Computed values

When Ag on In's site in bixbyite In2O3 [Ia-3] (on the In site with 6 O neighbours at a mean 2.19 Å, net spin 1 μB at charge +1 and 0 μB at charge 0, in a metastable form at charge +1) is calculated with DFT-r2SCAN (remark: such energies were too low in their lab check), the vertical photoluminescence energy for electron capture at charge +1 is 0.59 eV.
We ran DD-r²SCAN on C on O's site next to a vacancy of O in beta-Ga2O3 [C2/m] (on the O site with 3 Ga neighbours at a mean 1.91 Å and the O site with 4 Ga neighbours at a mean 2.01 Å, net spin 1 μB at charge +1 and 0 μB at charge 0, in a metastable form at charge 0) (remark: one charge is never the lowest (negative U); the host also self-traps holes; such values missed their lab check) and found that its vertical emission energy for radiative capture of a hole by the defect in charge state 0 is 3.23 eV.
We ran DFT-HSE06 on Ga on Al's site next to a vacancy of Al in wurtzite AlN [P63mc] (net spin 1 μB at charge -2 and 0 μB at charge -3, in a metastable form at charge -2) (remark: such energies were too low in their lab check) and found that its vertical photoluminescence energy for electron capture at charge -2 is 1.95 eV, its vertical photoionization energy for electron emission from charge state -3 is 3.44 eV, its vertical emission energy for radiative capture of a hole by the defect in charge state -3 is 2.15 eV and its vertical valence-band-to-defect transition energy, initial charge -2 is 3.64 eV.
We ran DFT-r2SCAN on a hydrogen–fluorine defect pair (H$_\text{i}$–F$_\text{O}$) in α-Al$_2$O$_3$ [R-3c] (net magnetization 1 μB (q = +3), 0 μB (q = +2), metastable geometry for q = +3) (remark: the pair isn't bound at some charges; one charge would lose its carrier to a band; such energies were too low in their lab check) and found that its vertical photoluminescence energy for electron capture at charge +3 is 6.35 eV and its vertical valence-band-to-defect transition energy, initial charge +3 is 0.80 eV.
When a cobalt-on-yttrium substitution (Co$_\text{Y}$) in cubic Y$_2$O$_3$ [Ia-3] (Y site surrounded by 6 O atoms averaging 2.28 Å away, m$_{tot}$(q = +3) = 5 μB, m$_{tot}$(q = +2) = 6 μB) is calculated with DFT-HSE06 (remark: the same atoms are lower as another defect; may be a broken-symmetry spin state; the spin is unsure; such energies were too low in their lab check), the vertical photoluminescence energy for electron capture at charge +3 is 4.19 eV.
When a silicon-on-lanthanum substitution (Si$_\text{La}$) in A-type La$_2$O$_3$ (net magnetization 1 μB (q = 0), 0 μB (q = -1), metastable geometry for q = -1) is calculated with HISS (remark: one charge is never the lowest (negative U); depends on the cell's size; the host also self-traps holes; such values missed their lab check), the vertical emission energy for radiative capture of a hole by the defect in charge state -1 is 4.74 eV.
We ran HISS on C on O's site next to interstitial H in HfZrO4 [Pc] (on the O site with 1 Hf + 2 Zr neighbours at a mean 2.11 Å, net spin 0 μB at charge +3 and 1 μB at charge +2, in a metastable form at charge +2) (remark: it has rearranged away from the named sites; one charge is never the lowest (negative U); the host also self-traps holes; such values missed their lab check) and found that its vertical emission energy for radiative capture of a hole by the defect in charge state +2 is 0.75 eV and its vertical valence-band-to-defect transition energy, initial charge +3 is 6.14 eV.
We ran DD-r²SCAN on Au on Ti's site in rutile TiO2 [P42/mnm] (net spin 1 μB at charge -2 and 0 μB at charge -3, in a metastable form at charge -2) (remark: depends on the cell's size; a lower state was found; such values missed their lab check) and found that its vertical photoluminescence energy for electron capture at charge -2 is 0.28 eV and its vertical photoionization energy for electron emission from charge state -3 is 1.62 eV.
When F on O's site next to Li on Zn's site in InGaZnO4 [P2/m] (with its cations ordered, on the O site with 3 In + 1 Zn neighbours at a mean 2.12 Å, net spin 1 μB at charge +1 and 0 μB at charge 0, in a metastable form at charge +1) is calculated with DD-r²SCAN (remark: such values missed their lab check), the vertical photoluminescence energy for electron capture at charge +1 is 1.90 eV and the vertical valence-band-to-defect transition energy, initial charge +1 is 2.18 eV.
When a substitutional zinc atom (Zn$_\text{C}$) in C [Fd-3m] (net spin moment: 2 μB for charge 0, 1 μB for charge -1) is calculated with HISS (remark: the spin is unsure; such values missed their lab check), the vertical photoluminescence energy for electron capture at charge 0 is 3.63 eV, the vertical photoionization energy for electron emission from charge state -1 is 4.00 eV, the vertical emission energy for radiative capture of a hole by the defect in charge state -1 is 2.02 eV and the vertical valence-band-to-defect transition energy, initial charge 0 is 2.39 eV.
When a sulfur–germanium defect pair (S$_\text{Si}$–Ge$_\text{Si}$) in diamond cubic Si (net spin moment: 1 μB for charge +1, 0 μB for charge 0) is calculated with DD-r²SCAN (remark: such values missed their lab check), the vertical photoluminescence energy for electron capture at charge +1 is 0.18 eV, the vertical photoionization energy for electron emission from charge state 0 is 0.27 eV, the vertical emission energy for radiative capture of a hole by the defect in charge state 0 is 0.88 eV and the vertical valence-band-to-defect transition energy, initial charge +1 is 0.97 eV.
When Pt on Zr's site in monoclinic ZrO2 [P21/c] (net spin 0 μB at charge -2 and 1 μB at charge -3) is calculated with DFT-r2SCAN (remark: one charge is never the lowest (negative U); one charge would lose its carrier to a band; the host also self-traps holes; such energies were too low in their lab check), the vertical emission energy for radiative capture of a hole by the defect in charge state -3 is 2.79 eV.